Compound; Space group; Functional; Density of states N(E) averaged over approximately EF ± 0.2 eV [states/eV per atom]
Hf₂Nb₂C₃N; No. 47; HSE06; 0.192